Simulation summary

[r2SCAN] Sc3P (scandium phosphide) (Pnma), (010)-oriented surface, 12.4 Å thick: mean nearest-neighbour (NN) spacing = 2.644 angstrom, slab thickness between the outermost nuclei = 11.47 angstrom, shortest interatomic contact = 2.600 angstrom
[MS-B86bl] ordered Ta0.75Nb0.25Co2 (P-4m2), zirconium atom occupying a tantalum lattice site (next to 12 Co and 4 Ta), 1 out of 6 (remark: doubtful: it includes the strain energy of another functional's geometry): ΔE_sub = -0.3 eV